Calculations on mobile electrons in OZn [P3m1] with HSE06 + spin-orbit coupling yield a Seebeck coefficient at 600 K (doping 1e+18 per cm³) of -405 μV/K. With r2SCAN + spin-orbit coupling, we obtain for mobile electrons in CaIn4Ir [Pmma] (remark: The undoped crystal's own electrons and holes change the coefficient by 10 μV/K or more up to 10²¹ per cm³ at 300 K, up to 10²¹ at 600 K and up to 10²¹ at 900 K, and the second set's often at heavier doping and lower temperature too. Those values, of which some even have their sign reversed, hang on the overlap, and on giving electrons and holes the same relaxation time. HSE06 gives these bands no gap) a Seebeck coefficient at 600 K (doping 1e+18 per cm³) of 3 μV/K, a Seebeck coefficient at 600 K (doping 1e+19 per cm³) of 3 μV/K, a Seebeck coefficient at 600 K (doping 1e+20 per cm³) of 3 μV/K and a Seebeck coefficient at 600 K (doping 1e+21 per cm³) of 6 μV/K. Calculations on mobile electrons in As4Ga5In [R3m] with HSE06 + spin-orbit coupling yield a Seebeck coefficient at 600 K (doping 1e+18 per cm³) of 0 μV/K. With HSE06 + spin-orbit coupling, we obtain for mobile electrons in BiScTe3 [R3m] a Seebeck coefficient at 600 K (doping 1e+18 per cm³) of -6 μV/K. With HSE, we obtain for p-type carriers in Bi2CaO4 [C2/c] a Seebeck coefficient at 600 K (doping 1e+18 per cm³) of 743 μV/K, a Seebeck coefficient at 600 K (doping 1e+19 per cm³) of 544 μV/K, a Seebeck coefficient at 600 K (doping 1e+20 per cm³) of 347 μV/K and a Seebeck coefficient at 600 K (doping 1e+21 per cm³) of 158 μV/K. Calculations on electrons in BaAuSe3 [P21/m] with r2SCAN + spin-orbit coupling (remark: The undoped crystal's own electrons and holes change the coefficient by 10 μV/K or more up to 10²¹ per cm³ at 300 K, up to 10²¹ at 600 K and up to 10²¹ at 900 K, and the second set's often at heavier doping and lower temperature too. Those values, of which some even have their sign reversed, hang on the overlap, and on giving electrons and holes the same relaxation time. r2SCAN can close a real gap. HSE06 gives these bands no gap) yield a Seebeck coefficient at 600 K (doping 1e+20 per cm³) of 1 μV/K and a Seebeck coefficient at 600 K (doping 1e+21 per cm³) of 5 μV/K. With r2SCAN + spin-orbit coupling, we obtain for mobile electrons in Nb3S6Y [P6_3/mcm] (remark: The undoped crystal's own electrons and holes change the coefficient by 10 μV/K or more up to 10¹⁸ per cm³ at 600 K and up to 10¹⁹ at 900 K, and the second set's often at heavier doping and lower temperature too. Those values hang on the gap, and on giving electrons and holes the same relaxation time. r2SCAN usually makes a gap too narrow. HSE06 gives these bands a gap of 0.85 eV) a Seebeck coefficient at 600 K (doping 1e+21 per cm³) of -67 μV/K. Calculations on mobile electrons in Mo2Se2Te4W [P3m1] with r2SCAN + spin-orbit coupling (remark: The undoped crystal's own electrons and holes change the coefficient by 10 μV/K or more up to 10¹⁸ per cm³ at 600 K and up to 10¹⁹ at 900 K, and the second set's often at heavier doping and lower temperature too. Those values hang on the gap, and on giving electrons and holes the same relaxation time. r2SCAN usually makes a gap too narrow. HSE06 gives these bands a gap of 0.71 eV) yield a Seebeck coefficient at 600 K (doping 1e+21 per cm³) of -65 μV/K. With HSE06 + spin-orbit coupling, we obtain for p-type carriers in Nb2NiS4Se2 [C2/m] a Seebeck coefficient at 600 K (doping 1e+18 per cm³) of -6 μV/K, a Seebeck coefficient at 600 K (doping 1e+19 per cm³) of -6 μV/K, a Seebeck coefficient at 600 K (doping 1e+20 per cm³) of -6 μV/K and a Seebeck coefficient at 600 K (doping 1e+21 per cm³) of 2 μV/K. Calculations on mobile electrons in hexagonal Ge2Sb2Te5 [P-3m1] with r2SCAN + spin-orbit coupling (remark: The undoped crystal's own electrons and holes change the coefficient by 10 μV/K or more up to 10¹⁹ per cm³ at 300 K, up to 10²⁰ at 600 K and up to 10²¹ at 900 K, and the second set's often at heavier doping and lower temperature too. Those values, of which some even have their sign reversed, hang on the gap, and on giving electrons and holes the same relaxation time. r2SCAN usually makes a gap too narrow) yield a Seebeck coefficient at 600 K (doping 1e+18 per cm³) of 12 μV/K and a Seebeck coefficient at 600 K (doping 1e+19 per cm³) of -3 μV/K. Calculations on p-type carriers in B3LaMgO7 [Cmme] with HSE06 + spin-orbit coupling yield a Seebeck coefficient at 600 K (doping 1e+18 per cm³) of 834 μV/K, a Seebeck coefficient at 600 K (doping 1e+19 per cm³) of 635 μV/K, a Seebeck coefficient at 600 K (doping 1e+20 per cm³) of 438 μV/K and a Seebeck coefficient at 600 K (doping 1e+21 per cm³) of 246 μV/K. With r2SCAN + spin-orbit coupling, we obtain for mobile electrons in BaNb2O11P2 [R-3c] a Seebeck coefficient at 600 K (doping 1e+18 per cm³) of -810 μV/K, a Seebeck coefficient at 600 K (doping 1e+19 per cm³) of -611 μV/K, a Seebeck coefficient at 600 K (doping 1e+20 per cm³) of -413 μV/K and a Seebeck coefficient at 600 K (doping 1e+21 per cm³) of -214 μV/K. Calculations on mobile electrons in Bi2Ge3S6 [R3m] with r2SCAN + spin-orbit coupling (remark: The undoped crystal's own electrons and holes change the coefficient by 10 μV/K or more up to 10²¹ per cm³ at 300 K, up to 10²¹ at 600 K and up to 10²¹ at 900 K, and the second set's often at heavier doping and lower temperature too. Those values, of which some even have their sign reversed, hang on the overlap, and on giving electrons and holes the same relaxation time. r2SCAN can close a real gap. HSE06 gives these bands no gap) yield a Seebeck coefficient at 600 K (doping 1e+21 per cm³) of -4 μV/K. Calculations on holes in WNiP2 [P63/mmc] with r2SCAN + spin-orbit coupling (remark: The undoped crystal's own electrons and holes change the coefficient by 10 μV/K or more up to 10²¹ per cm³ at 300 K, up to 10²¹ at 600 K and up to 10²¹ at 900 K, and the second set's often at heavier doping and lower temperature too. Those values, of which some even have their sign reversed, hang on the overlap, and on giving electrons and holes the same relaxation time. r2SCAN can close a real gap. HSE06 gives these bands no gap) yield a Seebeck coefficient at 600 K (doping 1e+20 per cm³) of -5 μV/K and a Seebeck coefficient at 600 K (doping 1e+21 per cm³) of -5 μV/K. With HSE06 + spin-orbit coupling, we obtain for p-type carriers in Al5C3N [P6_3/mmc] a Seebeck coefficient at 600 K (doping 1e+18 per cm³) of 722 μV/K, a Seebeck coefficient at 600 K (doping 1e+19 per cm³) of 524 μV/K, a Seebeck coefficient at 600 K (doping 1e+20 per cm³) of 328 μV/K and a Seebeck coefficient at 600 K (doping 1e+21 per cm³) of 151 μV/K. Calculations on p-type carriers in AlSe [P6_3/mmc] with r2SCAN + spin-orbit coupling yield a Seebeck coefficient at 600 K (doping 1e+21 per cm³) of 61 μV/K. Calculations on p-type carriers in Bi4STe5 [Cm] with HSE06 + spin-orbit coupling yield a Seebeck coefficient at 600 K (doping 1e+18 per cm³) of -5 μV/K and a Seebeck coefficient at 600 K (doping 1e+21 per cm³) of 66 μV/K. Calculations on p-type carriers in rucklidgeite (Bi2PbTe4) [R-3m] with HSE06 + spin-orbit coupling yield a Seebeck coefficient at 600 K (doping 1e+21 per cm³) of 73 μV/K. Calculations on mobile electrons in GeHfTe [P4/nmm] with HSE06 + spin-orbit coupling yield a Seebeck coefficient at 600 K (doping 1e+18 per cm³) of 2 μV/K, a Seebeck coefficient at 600 K (doping 1e+19 per cm³) of 2 μV/K, a Seebeck coefficient at 600 K (doping 1e+20 per cm³) of 2 μV/K and a Seebeck coefficient at 600 K (doping 1e+21 per cm³) of 5 μV/K. With r2SCAN + spin-orbit coupling, we obtain for p-type carriers in HfSiTe [P4/nmm] (remark: The undoped crystal's own electrons and holes change the coefficient by 10 μV/K or more up to 10²¹ per cm³ at 300 K, up to 10²¹ at 600 K and up to 10²¹ at 900 K, and the second set's often at heavier doping and lower temperature too. Those values, of which some even have their sign reversed, hang on the overlap, and on giving electrons and holes the same relaxation time. r2SCAN can close a real gap. HSE06 gives these bands no gap) a Seebeck coefficient at 600 K (doping 1e+18 per cm³) of -4 μV/K, a Seebeck coefficient at 600 K (doping 1e+19 per cm³) of -4 μV/K and a Seebeck coefficient at 600 K (doping 1e+21 per cm³) of -6 μV/K. Calculations on p-type carriers in C4H2KN3O [P2_1/c] with r2SCAN + spin-orbit coupling (remark: The holes are so heavy that they may hop rather than move in bands, which the calculation assumes) yield a Seebeck coefficient at 600 K (doping 1e+18 per cm³) of 817 μV/K, a Seebeck coefficient at 600 K (doping 1e+19 per cm³) of 618 μV/K, a Seebeck coefficient at 600 K (doping 1e+20 per cm³) of 419 μV/K and a Seebeck coefficient at 600 K (doping 1e+21 per cm³) of 216 μV/K. With r2SCAN + spin-orbit coupling, we obtain for mobile electrons in GeSnTe2 [Pnma] (remark: The undoped crystal's own electrons and holes change the coefficient by 10 μV/K or more up to 10¹⁸ per cm³ at 300 K, up to 10¹⁹ at 600 K and up to 10²⁰ at 900 K, and the second set's often at heavier doping and lower temperature too. Those values hang on the gap, and on giving electrons and holes the same relaxation time. r2SCAN usually makes a gap too narrow. HSE06 gives these bands a gap of 0.47 eV) a Seebeck coefficient at 600 K (doping 1e+18 per cm³) of -123 μV/K, a Seebeck coefficient at 600 K (doping 1e+19 per cm³) of -239 μV/K, a Seebeck coefficient at 600 K (doping 1e+20 per cm³) of -166 μV/K and a Seebeck coefficient at 600 K (doping 1e+21 per cm³) of -65 μV/K. With HSE06 + spin-orbit coupling, we obtain for p-type carriers in B1 LuN a Seebeck coefficient at 600 K (doping 1e+18 per cm³) of 558 μV/K, a Seebeck coefficient at 600 K (doping 1e+19 per cm³) of 364 μV/K, a Seebeck coefficient at 600 K (doping 1e+20 per cm³) of 188 μV/K and a Seebeck coefficient at 600 K (doping 1e+21 per cm³) of 70 μV/K. With HSE06 + spin-orbit coupling, we obtain for p-type carriers in Ca3Pb [Pm-3m] a Seebeck coefficient at 600 K (doping 1e+18 per cm³) of -40 μV/K, a Seebeck coefficient at 600 K (doping 1e+19 per cm³) of -39 μV/K, a Seebeck coefficient at 600 K (doping 1e+20 per cm³) of -23 μV/K and a Seebeck coefficient at 600 K (doping 1e+21 per cm³) of 70 μV/K. Calculations on p-type carriers in F5H4K [I4_1/a] with HSE06 + spin-orbit coupling (remark: The holes are so heavy that they may hop rather than move in bands, which the calculation assumes) yield a Seebeck coefficient at 600 K (doping 1e+18 per cm³) of 962 μV/K, a Seebeck coefficient at 600 K (doping 1e+19 per cm³) of 764 μV/K, a Seebeck coefficient at 600 K (doping 1e+20 per cm³) of 565 μV/K and a Seebeck coefficient at 600 K (doping 1e+21 per cm³) of 367 μV/K. Calculations on electrons in MoNiP8 [P-31c] with r2SCAN + spin-orbit coupling (remark: The undoped crystal's own electrons and holes change the coefficient by 10 μV/K or more up to 10²⁰ per cm³ at 300 K, up to 10²¹ at 600 K and up to 10²¹ at 900 K, and the second set's often at heavier doping and lower temperature too. Those values, of which some even have their sign reversed, hang on the overlap, and on giving electrons and holes the same relaxation time. r2SCAN can close a real gap) yield a Seebeck coefficient at 600 K (doping 1e+18 per cm³) of 8 μV/K, a Seebeck coefficient at 600 K (doping 1e+19 per cm³) of 7 μV/K and a Seebeck coefficient at 600 K (doping 1e+20 per cm³) of 0 μV/K. Calculations on mobile electrons in S4SeZn5 [P3m1] with r2SCAN + spin-orbit coupling yield a Seebeck coefficient at 600 K (doping 1e+18 per cm³) of -367 μV/K, a Seebeck coefficient at 600 K (doping 1e+19 per cm³) of -180 μV/K and a Seebeck coefficient at 600 K (doping 1e+20 per cm³) of -60 μV/K. Calculations on p-type carriers in Na2O8S2 [P-1] with HSE06 + spin-orbit coupling (remark: The holes are so heavy that they may hop rather than move in bands, which the calculation assumes) yield a Seebeck coefficient at 600 K (doping 1e+18 per cm³) of 837 μV/K, a Seebeck coefficient at 600 K (doping 1e+19 per cm³) of 639 μV/K, a Seebeck coefficient at 600 K (doping 1e+20 per cm³) of 440 μV/K and a Seebeck coefficient at 600 K (doping 1e+21 per cm³) of 241 μV/K. With HSE06 + spin-orbit coupling, we obtain for p-type carriers in BrH3Li4O3 [P2_1/m] (remark: The holes are so heavy that they may hop rather than move in bands, which the calculation assumes) a Seebeck coefficient at 600 K (doping 1e+18 per cm³) of 798 μV/K, a Seebeck coefficient at 600 K (doping 1e+19 per cm³) of 600 μV/K, a Seebeck coefficient at 600 K (doping 1e+20 per cm³) of 402 μV/K and a Seebeck coefficient at 600 K (doping 1e+21 per cm³) of 210 μV/K. With HSE06 + spin-orbit coupling, we obtain for p-type carriers in cubic S2Ti a Seebeck coefficient at 600 K (doping 1e+18 per cm³) of -10 μV/K, a Seebeck coefficient at 600 K (doping 1e+19 per cm³) of 226 μV/K, a Seebeck coefficient at 600 K (doping 1e+20 per cm³) of 190 μV/K and a Seebeck coefficient at 600 K (doping 1e+21 per cm³) of 84 μV/K. Calculations on p-type carriers in AlLuO3 [Pnma] with HSE06 + spin-orbit coupling yield a Seebeck coefficient at 600 K (doping 1e+18 per cm³) of 739 μV/K, a Seebeck coefficient at 600 K (doping 1e+19 per cm³) of 541 μV/K, a Seebeck coefficient at 600 K (doping 1e+20 per cm³) of 347 μV/K and a Seebeck coefficient at 600 K (doping 1e+21 per cm³) of 175 μV/K. Calculations on holes in Cs2Cd(SeO3)2 [R-3m] with HSE06 + spin-orbit coupling (remark: The holes are so heavy that they may hop rather than move in bands, which the calculation assumes) yield a Seebeck coefficient at 600 K (doping 1e+18 per cm³) of 862 μV/K, a Seebeck coefficient at 600 K (doping 1e+19 per cm³) of 664 μV/K, a Seebeck coefficient at 600 K (doping 1e+20 per cm³) of 465 μV/K and a Seebeck coefficient at 600 K (doping 1e+21 per cm³) of 265 μV/K.